DFT results

When LiCu3S2 (Pn-3m) is calculated with DFT (r2SCAN), the calculated E_g (direct) is 0.23 eV.
We ran DFT (r2SCAN) on AlGeTe3 (R-3) (temperature: 300, doping: 19) and found that its complexity factor at room temperature under 10¹⁹ cm⁻³ hole doping is 16.5, its power factor S²σ at optimal hole doping at room temperature for a relaxation time of 10 fs is 40.0 μW/(cm K²), its doping-optimized p-type power factor along the most favorable axis at room temperature for a 10 fs scattering time is 51.7 μW/(cm K²) and its ratio of the maximum p-type power factor along the best axis to the worst-axis power factor at the same carrier concentration and 300 K is 3.1.